Within r²SCAN+rVV10 and HSE06, Na6MnTe4 (P6_3mc) (remark: signs depend on the cell's orientation) is found to have a piezo coefficient d15 of 9.8 pC/N, a piezo coefficient d31 of 7.3 pC/N and a piezo coefficient d33 of -20.7 pC/N.

SrSn3S4 (Pm) was studied in r²SCAN and r²SCAN+rVV10, where its high-frequency dielectric constant equals 11.0, its phonon contribution to the static permittivity equals 18.9, its refraction index equals 3.31, its Δn equals 0.387, its sub-gap reflectivity R equals 0.287 and its electronic polarizability volume equals 36.5 Å³ per formula unit.

SrCrF6 (C2/m) was studied in r²SCAN+U, where its percent a-axis strain at 1% volumetric strain equals 0.28, its axial strain εb (%) at a volume strain of 1% equals 0.42 and its % change in c per 1% change in cell volume equals 0.29.

FeGeSbO6 (P-31c) was studied in r²SCAN+U and HSE06, where its high-frequency dielectric constant equals 4.50, its phonon contribution to the static permittivity equals 12.1, its refraction index equals 2.12, its Δn equals 0.057, its sub-gap reflectivity R equals 0.129 and its electronic polarizability volume equals 12.1 Å³ per formula unit.

Cs2NbI2Br4 (I4/mmm) was studied in r²SCAN+rVV10, where its average on-site force constant of Cs equals 20 N/m, its average on-site force constant of Nb equals 173 N/m, its average on-site force constant of I equals 58 N/m and its average on-site force constant of Br equals 59 N/m.

Conduction electrons in dilithium metasilicate (Cmc2_1) was studied in HSE06 with spin–orbit coupling, where its Seebeck coefficient α for a doping density of 1e+18/cm³ at 300 K equals -419 μV/K, its Seebeck coefficient α for a doping density of 1e+19/cm³ at 300 K equals -226 μV/K and its Seebeck coefficient α for a doping density of 1e+20/cm³ at 300 K equals -76 μV/K.

Within DFT (r2SCAN), Y2TeO6 (P2_12_12_1) is found to have a root-mean-square displacement of Y along one axis at 298 K of 0.066 Å, a root-mean-square displacement of Te along one axis at 298 K of 0.056 Å and a root-mean-square displacement of O along one axis at 298 K of 0.082 Å.

alpha-germanium monotelluride (R3m) was studied in r²SCAN+rVV10, where its mean coefficient of linear thermal expansion at 100 K equals 12.9 ×10⁻⁶ K⁻¹, its mean coefficient of linear thermal expansion at 200 K equals 13.9 ×10⁻⁶ K⁻¹, its mean coefficient of linear thermal expansion at 300 K equals 14.1 ×10⁻⁶ K⁻¹, its mean coefficient of linear thermal expansion at 400 K equals 14.2 ×10⁻⁶ K⁻¹, its mean coefficient of linear thermal expansion at 500 K equals 14.2 ×10⁻⁶ K⁻¹ and its mean coefficient of linear thermal expansion at 700 K equals 14.3 ×10⁻⁶ K⁻¹. Measurements on it find a linear thermal expansion coefficient of 23 10⁻⁶/K (298 K).